DFT results

Within PBEsol, FeSeS (space group P2/m, No. 10) (1/1 superlattice) is found to have an average nearest-neighbor distance around Se (CN = 4) of 2.333 Å and an average nearest-neighbor distance around S (CN = 4) of 2.314 Å.